Simulation summary

DFT-LDA gives rhombohedral In7N3Sb4 (space group R3, rhombohedral) (at 4 GPa) a volume per atom of 22.7 Å^3/atom.
DFT (r2SCAN) predicts that monoclinic CsKScBiSe4 (space group P2/m, monoclinic) has a volume per atom of 30.2 Å^3/atom.